Calculated properties

We ran r²SCAN on FeB-type HfSi (Pnma) and found that its product of λ and the phonons' mean square energy in r2SCAN is 111 meV² and its logarithmic mean energy of the phonons that couple is 20.6 meV.

When beryllium telluride (F-43m) (temperature: 300) is calculated with HSE06, the lattice thermal conductivity along c at 300 K by the Boltzmann equation in HSE06 is 87.15 W/(m K).